Simulation summary

r2SCAN gives hexagonal wurtzite Al0.75Sc0.25N with a cation-site Si fraction of 4.17% and an anion-site C fraction of 4.17% (stress-free, one quasi-random Al34Sc12Si2C2N46 cell) (remark: the same calculation in r2SCAN+rVV10 missed its lab check) a square of the thickness-mode electromechanical coupling factor kt of 16.6 %.
LDA gives hexagonal wurtzite Al0.75Sc0.25N with a cation-site Hf fraction of 8.33% and an anion-site C fraction of 8.33% (stress-free, one quasi-random Al32Sc12Hf4C4N44 cell) (remark: the same calculation in r2SCAN+rVV10 missed its lab check) a square of the thickness-mode electromechanical coupling factor kt of 21.6 %.
PBEsol predicts that Zn-Hf co-doped wurtzite GaN with 16.7% Zn and 16.7% Hf on the cation sites ((0001) film at +2% biaxial strain, one quasi-random Ga32Zn8Hf8N48 cell) (remark: not checked against measurements) has a square of the thickness-mode electromechanical coupling factor kt of 14.1 %.
PBEsol gives B-doped wurtzite AlN with B on 2.08% of cation sites (stress-free, one quasi-random Al47BN48 cell) (remark: the same calculation in r2SCAN+rVV10 missed its lab check) a square of the thickness-mode electromechanical coupling factor kt of 7.3 %.
r²SCAN+rVV10 gives wurtzite AlN with Ca on 8.33% of the cation sites and Si on 8.33% of the cation sites ((0001) film at -1% biaxial strain, one quasi-random Al40Ca4Si4N48 cell) (remark: this method missed its lab check) a square of the thickness-mode electromechanical coupling factor kt of 5.4 %.
LDA predicts that wurtzite AlN co-doped with 12.5% Mg and 12.5% Zr on the cation sublattice, with the dopants restricted to every other basal plane (stress-free, Al36Mg6Zr6N48 cell) (remark: the same calculation in r2SCAN+rVV10 missed its lab check) has a square of the thickness-mode electromechanical coupling factor kt of 12.2 %.
PBEsol predicts that oxygen-doped wurtzite Al0.75Sc0.25N (12.5% of the anion sites) with 4.17% compensating cation vacancies (stress-free, one quasi-random Al34Sc12N42O6 cell) (remark: the same calculation in r2SCAN+rVV10 missed its lab check) has a square of the thickness-mode electromechanical coupling factor kt of 15.9 %.
r2SCAN predicts that Sc-doped wurtzite AlN with Sc on 50% of cation sites ((0001) film at -2% biaxial strain, one quasi-random Al24Sc24N48 cell) (remark: the same calculation in r2SCAN+rVV10 missed its lab check) has a square of the thickness-mode electromechanical coupling factor kt of 23.4 %.
LDA gives Sc-doped wurtzite AlN with Sc on 8.33% of cation sites ((0001) film at -3% biaxial strain, one quasi-random Al44Sc4N48 cell) (remark: the same calculation in r2SCAN+rVV10 missed its lab check) a square of the thickness-mode electromechanical coupling factor kt of 4.1 %.
r2SCAN gives oxygen-doped wurtzite Ga0.75Sc0.25N (12.5% of the anion sites) with 4.17% compensating cation vacancies (stress-free, one quasi-random Ga34Sc12N42O6 cell) (remark: not checked against measurements) a square of the thickness-mode electromechanical coupling factor kt of 7.0 %.
LDA predicts that Mg-Si co-doped wurtzite Al0.75Sc0.25N with 2.08% Mg and 2.08% Si on the cation sites (stress-free, one quasi-random Al34Sc12SiMgN48 cell) (remark: the same calculation in r2SCAN+rVV10 missed its lab check) has a square of the thickness-mode electromechanical coupling factor kt of 18.3 %.
r2SCAN predicts that wurtzite AlN with Zn on 2.08% of the cation sites and O on 2.08% of the anion sites (stress-free, one quasi-random Al47ZnN47O cell) (remark: the same calculation in r2SCAN+rVV10 missed its lab check) has a square of the thickness-mode electromechanical coupling factor kt of 6.4 %.